Simulation summary

rhombohedral MoSiC2 (R3m) | PET-MAD-S 1.6 (machine-learned potential) (remark: without LO-TO splitting) | ω_max(Γ): 764 1/cm
orthorhombic Pt5Ga3 (Cmmm), at 5 gigapascals | PBEsol | electronic density of states near the Fermi level (within about 0.2 eV): 0.339 states/eV per atom